Q: What does r2SCAN give for indium vacancy with incorporated hydrogen near the interface between amorphous Al₂O₃ and the amorphous In₃GaZn₂O₈ beneath it (in the amorphous In₃GaZn₂O₈, 2.3 Å away from interface 1) (remark: one site in one model; not checked against measurements)?
A: The Eb(H) referenced to H interstitial 5.3 Å inside a-In₃GaZn₂O₈, bound > 0, EF = midgap of a-In₃GaZn₂O₈ is 0.45 eV.